Computed values

DFT-r2SCAN run on amorphous oxide with a metal composition of In:Ga:Zn = 2:1:1, O atom (bonded to 3 In and 1 Zn; to 3 In and 1 Ga without the defect; 2.69 Å from the defect) at an O vacancy holding one H (charge +1; as H on metal; the missing O was bonded to 1 In, 2 Ga and 1 Zn; nearest metals Ga at 1.8 Å, Zn at 1.8 Å, In at 2.2 Å, Ga at 2.9 Å and In at 3.7 Å) (remark: such values missed their lab check; a learned potential made the glass) finished: NQCC C_Q for ¹⁷O = 2.83 MHz, quadrupole asymmetry parameter η = 0.60
LAK on r²SCAN geometries run on amorphous oxide with a metal composition of In:Ga:Zn = 2:1:2, O atom (bonded to 2 In and 1 Zn; 2.94 Å from the defect) at an O vacancy (charge +2; the missing O was bonded to 2 In and 1 Zn; nearest metals In at 2.2 Å, In at 2.3 Å, Zn at 2.5 Å, Zn at 2.9 Å and Ga at 3.5 Å) (remark: such values missed their lab check; a learned potential made the glass) finished: NQCC C_Q for ¹⁷O = 5.01 MHz
LAK on r²SCAN geometries run on amorphous oxide with a metal composition of In:Ga:Zn = 10:1:1, O atom (bonded to 2 In and 1 Ga; 2.87 Å from the defect) at interstitial H (charge -1; as H on metal; nearest metals In at 1.9 Å, In at 2.2 Å, Ga at 2.9 Å, Zn at 2.9 Å and In at 3.1 Å) (remark: such values missed their lab check; a learned potential made the glass; usually not the lowest form at this charge) finished: NQCC C_Q for ¹⁷O = 4.91 MHz
LAK on r²SCAN geometries run on In-Ga-O in the amorphous phase (In:Ga at. ratio 2:1), O atom (bonded to 3 In and 1 Ga; 2.98 Å from the defect) at an O vacancy (charge 0; the missing O was bonded to 1 In and 2 Ga; nearest metals In at 1.8 Å, Ga at 1.8 Å, Ga at 2.7 Å, Ga at 3.0 Å and In at 3.6 Å) (remark: such values missed their lab check; a learned potential made the glass; the structure isn't a minimum in HSE06; it may ionize in a larger cell; the sign means little, as η is near 1) finished: NQCC C_Q for ¹⁷O = -2.22 MHz
DFT-r2SCAN run on Ga-Zn-O in the amorphous phase (Ga:Zn at. ratio 2:1), O atom (bonded to 2 Ga and 1 Zn at 1.89 to 1.90 Å), defect-free, quenched sample 8 (remark: such values missed their lab check; a learned potential made the glass) finished: NQCC C_Q for ¹⁷O = 5.57 MHz, quadrupole asymmetry parameter η = 0.36
DFT-r2SCAN run on amorphous In-Zn oxide (In:Zn = 2:1), O atom (bonded to 3 In and 1 Zn; 2.73 Å from the defect) at an O vacancy holding one H (charge -1; as H on metal; the missing O was bonded to 3 In; nearest metals In at 1.8 Å, In at 2.1 Å, In at 2.7 Å, In at 3.5 Å and In at 3.6 Å) (remark: such values missed their lab check; a learned potential made the glass; it may ionize in a larger cell; metals trap two of the electrons, and in HSE06 such forms are almost never as stable as charge +1) finished: NQCC C_Q for ¹⁷O = -2.10 MHz, quadrupole asymmetry parameter η = 0.63
LAK on r²SCAN geometries run on amorphous oxide with a metal composition of In:Ga:Zn = 3:1:1, O atom (bonded to 3 In and 1 Zn; 3.60 Å from the defect) at interstitial H (charge -1; as H on metal; nearest metals In at 1.9 Å, In at 2.2 Å, Ga at 2.8 Å, Zn at 2.9 Å and In at 2.9 Å) (remark: such values missed their lab check; a learned potential made the glass; usually not the lowest form at this charge; the sign means little, as η is near 1) finished: NQCC C_Q for ¹⁷O = -2.56 MHz
LAK on r²SCAN geometries run on amorphous In-Zn oxide (In:Zn = 1:2), O atom (bonded to 1 In and 3 Zn; 3.64 Å from the defect) at an O vacancy (charge 0; the missing O was bonded to 4 Zn; nearest metals Zn at 1.4 Å, Zn at 1.6 Å, Zn at 1.7 Å, Zn at 2.3 Å and Zn at 3.1 Å) (remark: such values missed their lab check; a learned potential made the glass) finished: NQCC C_Q for ¹⁷O = -1.45 MHz
HSE06 on r²SCAN geometries run on amorphous oxide with a metal composition of In:Ga:Zn = 1:3:6, O atom (bonded to 1 Ga and 3 Zn; 2.96 Å from the defect) at interstitial H (charge -1; as H on metal; nearest metals Zn at 1.6 Å, In at 2.2 Å, Zn at 2.6 Å, Ga at 2.7 Å and Ga at 3.1 Å) (remark: such values missed their lab check; a learned potential made the glass; usually not the lowest form at this charge; includes a lasting rearrangement of the glass) finished: NQCC C_Q for ¹⁷O = 3.16 MHz
HSE06 on r²SCAN geometries run on amorphous oxide with a metal composition of In:Ga:Zn = 1:1:2, O atom (bonded to 3 In and 1 Zn; 2.83 Å from the defect) at an O vacancy (charge +2; the missing O was bonded to 2 In and 2 Zn; nearest metals Zn at 2.3 Å, In at 2.3 Å, In at 2.3 Å, Zn at 2.8 Å and Zn at 3.2 Å) (remark: such values missed their lab check; a learned potential made the glass) finished: NQCC C_Q for ¹⁷O = 1.98 MHz
DFT-r2SCAN run on amorphous oxide with a metal composition of In:Ga:Zn = 1:3:2, O atom (bonded to 2 Ga and 2 Zn; 3.33 Å from the defect) at interstitial H (charge -1; as a hydroxyl; nearest metals Ga at 2.4 Å, Zn at 2.5 Å, In at 2.6 Å, Zn at 2.8 Å and Zn at 2.8 Å) (remark: such values missed their lab check; a learned potential made the glass; metals trap two of the electrons, and in HSE06 such forms are almost never as stable as charge +1) finished: NQCC C_Q for ¹⁷O = -3.13 MHz, quadrupole asymmetry parameter η = 0.80
LAK on r²SCAN geometries run on amorphous oxide with a metal composition of In:Ga:Zn = 1:2:1, O atom (bonded to 1 In, 1 Ga and 1 Zn; 3.90 Å from the defect) at interstitial H (charge +1; as a hydroxyl; nearest metals Ga at 2.4 Å, Ga at 2.5 Å, In at 2.6 Å, Ga at 2.7 Å and In at 3.0 Å) (remark: such values missed their lab check; a learned potential made the glass) finished: NQCC C_Q for ¹⁷O = 4.42 MHz